Calculated properties

Calculations on a surface Mo atom (bonded to H and 10 Mo; level with the adsorbate-free surface's top heavy atom) beside intact adsorbed Hf(NEt2)4 on bare Mo(110) surface (coverage 0.65 per nm²) with RPBE ΔSCF on r2SCAN+rVV10 geometries (remark: its lab check passed, but had no case like this) yield a core-level Mo 3d5/2 binding energy (from the Fermi level, calibrated to one measured line) of 227.63 eV and a core-level Mo 3d5/2 binding-energy shift (relative to the substrate's own line) of -0.26 eV.